Calculated properties

Task: estimate the PBE result for KBiO3 (R-3c) (remark: doubtful: the smearing may have much effect on the result; without LO-TO splitting).
Answer: highest zone-center phonon 569 cm-1